Simulation summary

[r2SCAN+rVV10 on rev-vdW-DF2 geometries] clean W(110) single-crystal surface, ordered monolayer of the sulfonic acid C4H10O3S (R-SO3H → RSO3* + ½ H2, R = butyl), 3.54 molecules per nm², 1 per cell (remark: not checked against measurements): monolayer formation energy per molecule from the uncoated substrate and the vapor (negative values favorable) = -2.88 eV, bare-substrate work function = 5.02 eV
[DFT-r2SCAN] low-density amorphous InGaZnO4 (5.24 g/cm³), O atom (bonded to 2 Ga and 2 Zn; to 1 Ga and 2 Zn without the defect; 3.82 Å from the defect) at an O vacancy (charge +2; the missing O was bonded to 1 In, 2 Ga and 1 Zn; nearest metals Ga at 1.9 Å, Ga at 2.0 Å, Zn at 2.1 Å, In at 2.5 Å and Zn at 3.7 Å) (remark: not checked against measurements; a learned potential made the glass; includes a lasting rearrangement of the glass; without the cell's charged background, about 0.2 eV higher per unit of positive charge; with the core hole its sign may differ): initial-state ΔBE(O 1s) vs. the O mean in the defect-free film = 0.04 eV, initial-state ΔBE(O 1s) vs. the same atom without the defect = -0.03 eV
[rev-vdW-DF2//r2SCAN+rVV10] amorphous WO3 with 4.1 OH per nm² (a model of tungsten's native oxide), inhibitor layer of acetic acid (bound by AcOH + OH* → C2H3O2* + H2O), 1.46 nm² cell (remark: r2SCAN+rVV10 missed its lab check on layers' densities and losses; one patch of a glass that a learned potential made): reaction energy per added molecule from 0 to 0.7 per nm² = -0.17 eV, reaction energy per added molecule from 0.7 to 1.4 per nm² = 0.09 eV, reaction energy per added molecule from 1.4 to 2 per nm² = 0.06 eV, reaction energy per added molecule from 2 to 2.7 per nm² = 0.18 eV
[transition-state theory on optB88-vdW//r2SCAN+rVV10] clean (110) facet of Mo, reaction NMe3 → C3H8N* + H* (by C-H scission; NMe3 = trimethylamine), 1.12 nm² cell, gas at 10 Pa (remark: r2SCAN+rVV10 missed its lab check on sticking probabilities): k_B T² d ln k/dT for the reaction from the adsorbed state at 250 °C = 0.53 eV, decadic logarithm of the rate coefficient in s⁻¹ for reaction out of the adsorbed state at 250 °C = 7.4, log10 of the back-reaction rate constant in s⁻¹ at 250 °C = 0.9, log10 of the probability of reaction per gas-surface collision at 250 °C = 0.0
[LAK on r2SCAN geometries] a-InZnO (In:Zn = 1:5), O atom (bonded to 4 Zn; 2.94 Å from the defect) at an O vacancy holding one H (charge -1; as H on metal; the missing O was bonded to 1 In and 3 Zn; nearest metals Zn at 1.8 Å, Zn at 2.2 Å, In at 2.3 Å, Zn at 2.5 Å and Zn at 3.1 Å) (remark: such values missed their lab check; a learned potential made the glass; it may ionize in a larger cell; metals trap two of the electrons, and in HSE06 such forms are almost never as stable as charge +1): ¹⁷O QCC (C_Q) = -2.66 MHz
[optB88-vdW//r2SCAN+rVV10] amorphous Si3N4 surface with 4.3 NH2 nm⁻² and 4.3 NH nm⁻², reaction WF6 → WF5* + F* at a full inhibitor layer of acetylacetone (enol) (bound by Hacac + NH2* → C5H7O2* + NH3; 3.4 per nm²), 1.16 nm² cell (remark: not checked against measurements; its edge-sharing tetrahedra may be unusually reactive; one patch of a glass that a learned potential made; the slab has a lower form): reaction energy with the products still adsorbed, referenced to the separated reactants = 0.22 eV
[r2SCAN+rVV10] clean (0001) facet of Ru, reaction SiH3(NiPr2) → SiH2(NiPr2)* + H* (SiH3(NiPr2) = (diisopropylamino)silane) at a full inhibitor layer of (dimethylamino)trimethylsilane (bound by SiMe3(NMe2) → SiC5H14N* + ½ H2; 1.9 per nm²), 1.57 nm² cell (remark: not checked against measurements; other bonds change too; the inhibitors move aside, over an unknown barrier): transition-state energy relative to the separated reactants = -2.66 eV, reaction energy with the products still adsorbed, referenced to the separated reactants = -2.83 eV
[PBEsol + defect scattering theory] CoSi (P213), Mg(Co) defect (remark: not checked against measurements; only the initial slope, as a whole at.% may add far less; may not be converged with the cell's size): residual resistivity per atomic percent in the dilute limit = 691 μΩ cm per at.%
[DFT-HSE06] Si2CN4 (Aea2), interstitial F, with the pure elements as reservoirs (remark: a lower state may be missing; the guest may have taken a host atom's site; not checked against measurements): formation energy in the 0 charge state with the Fermi level at the valence band maximum = -0.66 eV
[r2SCAN+rVV10] slab model of the orthorhombic Pca21 ZrO2 (001) surface (free-standing, 8 cation layers), polar axis c, with 1 × (F⁻ added on the positive face and O replaced by F on the negative face) per 27 Å² cell (remark: not checked against measurements): mean QTAIM charge of the cations in cation plane 1 from the surface at the positive end of the polarization = 2.65 e, mean QTAIM charge of the cations in cation plane 2 from the surface at the positive end of the polarization = 2.68 e, mean QTAIM charge of the cations in cation plane 3 from the surface at the positive end of the polarization = 2.68 e, mean QTAIM charge of the cations in cation plane 4 from the surface at the positive end of the polarization = 2.68 e, mean QTAIM charge of the cations in cation plane 5 from the surface at the positive end of the polarization = 2.68 e, mean QTAIM charge of the cations in cation plane 6 from the surface at the positive end of the polarization = 2.68 e
[RPBE] regular Ga–O bond near the interface between amorphous InGa3Zn2O8 and amorphous HfO2 on top of it, 1.6 Å into the amorphous InGa3Zn2O8 from interface 2, total charge 0, reaction: among the atoms of Ga-O + H2, a step that breaks Ga-O, In-O, In-O, Hf-O, Hf-H and H-H and forms In-H, O-Hf and O-H (remark: one path at one site in one model; a more direct path may be much lower; the reactants have a lower arrangement; not checked against measurements): ΔE‡ (forward) = 1.31 eV
[scalar-relativistic r2SCAN] an isolated pair of neutral Ni and Sn atoms, lowest electronic state found: energy difference ΔE between the second-lowest and lowest electronic configurations found at a separation of 0.35 Å = 0.15 eV, energy difference ΔE between the second-lowest and lowest electronic configurations found at a separation of 0.45 Å = 0.44 eV, energy difference ΔE between the second-lowest and lowest electronic configurations found at a separation of 0.8 Å = 0.10 eV, energy difference ΔE between the second-lowest and lowest electronic configurations found at a separation of 0.9 Å = 0.43 eV, energy difference ΔE between the second-lowest and lowest electronic configurations found at a separation of 1 Å = 0.63 eV, energy difference ΔE between the second-lowest and lowest electronic configurations found at a separation of 1.2 Å = 0.88 eV
[r2SCAN+rVV10] silicon (100) surface in the 2×1 reconstruction with one hydrogen atom bonded to each dimer atom, Cl atom (bonded to Si of the surface) of reacted SOCl2 (split into ClOS (on Si) and Cl (on Si)), coverage 0.85 per nm² (remark: other products may be lower): chlorine–silicon bond distance to the surface = 2.08 Å, z − z(top heavy atom of the adsorbate-free surface) = 2.0 Å
[one-shot HSE06 on r2SCAN+rVV10 orbitals and geometries] slab model of the orthorhombic Pca21 HfO2 (111) surface (free-standing, 6 cation layers), polar axis c, 1×2 cell, with 2 × (OH⁻ added on the positive face and H⁺ added on the negative face) per 90 Å² cell (remark: this method missed its lab check; sensitive to the arrangement of H; the k-mesh can miss a band edge): ionisation energy from the bulk band edge (polarisation's positive face) = 7.62 eV, ionization energy from the bulk VBM at the negative polar surface = 7.25 eV
[CCSD(T)//ωB97X-D3(BJ)] the gas-phase dissociative electron attachment e⁻ + InH2(NH3) → InH2⁻ + NH3 (remark: not checked against measurements): thermochemical threshold at 0 K = -0.82 eV
[ωB97M-V/C-PCM//B3LYP-D4] the aqueous cleavage of the B-O bond of B(OH)2-OSi(OH)3 (a cluster model of borosilicate glass) by HF with acetic acid, 3 further explicit waters, etchant at 1 mol/L, its parts already together, associative path (remark: this method missed its lab check; the change with temperature is unreliable): decadic logarithm of the Eyring–Polanyi rate per bond in s⁻¹ at 80 °C with the pre-formed etchant complex at 1 mol dm⁻³ = 4.4
[B2GP-PLYP-D3(BJ)//ωB97X-D3(BJ)] gas-phase dissociative electron attachment e⁻ + GaEtCl2 → GaCl2⁻ + C2H5 (remark: not checked against measurements): thermochemical threshold at 0 K = -0.02 eV
[rev-vdW-DF2//r2SCAN+rVV10] amorphous SiO2 with 4.1 OH per nm², inhibitor layer of ethanol (bound by EtOH + OH* → C2H5O* + H2O), 1.45 nm² cell (remark: r2SCAN+rVV10 missed its lab check on layers' densities and losses; one patch of a glass that a learned potential made; the slab has a lower form; this layer may not form): coverage at saturation, defined by site exhaustion or by further molecules gaining over 0.5 eV less than the first = 3.4 molecules per nm²
[ωB97M-V/SMD//B3LYP-D4] aqueous cleavage of the Si-O bond of Si(OH)3-OH by two HF, 3 further explicit waters, etchant at 1 mol/L, its parts already together, associative path (remark: this method missed its lab check): Gibbs free energy barrier at 25 °C (largest rise from the reactants or any preceding minimum) = 55.6 kJ/mol, decadic logarithm of the Eyring–Polanyi rate per bond in s⁻¹ at 25 °C with the pre-formed etchant complex at 1 mol dm⁻³ = 3.1
[r2SCAN+rVV10] monoclinic HfO2 of space group P21/c doped with Al (6.25% of cation sites) and Ti (3.12% of cation sites), compensated by vacancies on 1.56% of O sites, stress-free, one quasi-random Hf29Al2TiO63 cell: calculated density = 9.604 g/cm^3, effective frequency of the polar lattice vibrations = 338 cm⁻¹
[PBEsol on HSE06 geometries] diamond (C), Mg(C) defect, charge -1, spin 1/2, about C3v symmetry, nucleus: C with 3 C at 1.48 to 1.49 Å and 1 Mg at 1.88 Å, with the most spin (remark: not a gapped ground state in this method): isotropic ¹³C hyperfine coupling constant = 26.8 MHz, anisotropic ¹³C HFC A_aniso (A∥ = A_iso + 2A_aniso) = 36.5 MHz, local spin population from Voronoi analysis = 0.297 electrons
[ωB97M-V/C-PCM//B3LYP-D4] H3O⁺-assisted cleavage of the Si–N bond by HF in water for the Si(NH2)3-NHSi(CH3)3 cluster model of SiCN, 3 further explicit waters, etchant at 1 mol/L, its parts already together, an alternative to the lowest path found, associative path (remark: this method missed its lab check; ωB97M-V's Si-N barriers are far below those from measured etch rates): Gibbs free energy barrier at 25 °C (largest rise from the reactants or any preceding minimum) = 54.1 kJ/mol
[r2SCAN-D4//ωB97X-D3(BJ)] reactant-side complex (gas-phase ligand exchange, MoF6 + SiH3N(CH3)2 → Mo(N(CH3)2)F5 + SiH3F), singlet (remark: not checked against measurements): enthalpy at 298 K with respect to the infinitely separated reactants = -37.5 kJ/mol
[PBEsol on r2SCAN geometries] Ti2AlC (P63/mmc), Ru migration by the interstitial mechanism (remark: not checked against measurements): migration energy in the (001) plane = 0.56 eV, upper limit on the migration energy for diffusion in all three dimensions = 7.25 eV, highest saddle-point energy along the Ru diffusion path relative to bulk Ru = 1.28 eV